compound  space group  method  result
intermetallic ScMnCo₄  #216  DFT (PBEsol)  total magnetic moment per atom 1.50 μB per atom
InGaAs2  R-3m  vdW-DF-cx  average DOS within approximately ±0.4 eV of the Fermi level 0.066 states/eV per atom